Computed values

formula  system  functional  remark  result
clean TiN(100)  reaction 2 PC6H6O3* → PC6H6O2* + PC6H5O3* + HO* at a full inhibitor layer of phenylphosphonic acid (bound by PhPO3H2 → PC6H6O3* + ½ H2; 4.5 per nm²), 1.78 nm² cell  rev-vdW-DF2//r²SCAN+rVV10  r2SCAN+rVV10 missed its lab check on layers' densities and losses; a higher saddle may lie on the way; other bonds change too  barrier height 1.77 eV
bare W(110) surface  H2O adsorbed on a full inhibitor layer of butylamine (bound by BuNH2 → C4H10N* + ½ H2; 6.1 per nm²), 1.48 nm² cell, gas at 10 Pa  transition-state theory on r²SCAN+rVV10  this method missed its lab check on layers' densities and losses  log10 θ$_{mol}$,eq (fractional, non-reactive) at 250 °C -7.9
OH-terminated amorphous HfO$_{2}$ (6.7 OH nm⁻²)  reaction O-H* + MoCl5 → O-MoCl4* + HCl at a full inhibitor layer of bis(dimethylamino)dimethylsilane (bound by SiMe2(NMe2)2 + H* → SiC4H12N* + C2H7N; 1.7 per nm²), less one molecule per cell,, 1.19 nm² cell  rev-vdW-DF2//r²SCAN+rVV10  not checked against measurements; one patch of a glass that a learned potential made  reaction energy to the adsorbed products, relative to the separated reactants -1.54 eV; ΔE$_{r}$ for non-interacting reactants going to non-interacting products -1.16 eV
bare Cu(111)  reaction CoCp(CO)2 → Co(C5H5)(CO)* + CO* (CoCp(CO)2 = dicarbonyl(cyclopentadienyl)cobalt), 0.88 nm² cell  RPBE//r²SCAN+rVV10  not checked against measurements; a structure isn't fully relaxed  reaction energy to the adsorbed products, relative to the separated reactants 0.49 eV
methylated amorphous SiO$_{2}$ as a model for SiOCH, with 2.8 Si–CH$_{3}$ nm⁻² and 1.4 OH nm⁻²  reaction C10H23Si* + H2 → C10H24Si + H* at a full inhibitor layer of (dimethylamino)dimethyl(octyl)silane (bound by SiMe2(nOct)(NMe2) + H* → SiC10H23* + C2H7N; 0.7 per nm²), 1.45 nm² cell, gas at 10 Pa  transition-state theory on rev-vdW-DF2//r²SCAN+rVV10  r2SCAN+rVV10 missed its lab check on layers' densities and losses; crowded by its periodic images; one patch of a glass that a learned potential made; the slab may have a lower form  log10 of the net rate per site in s⁻¹ at 150 °C, ignoring competing reactions -26.5; log10 of the net rate per site in s⁻¹ at 250 °C, ignoring competing reactions -20.9; log10 of the net rate per site in s⁻¹ at 350 °C, ignoring competing reactions -17.0; log10 of the net rate per site in s⁻¹ at 450 °C, ignoring competing reactions -14.2
1 ML H(fcc)/Ru(0001)  MoF6 adsorbed, 1.01 nm² cell  RPBE//r²SCAN+rVV10  not checked against measurements; a structure isn't fully relaxed  non-dissociative adsorption energy (negative if bound) 0.03 eV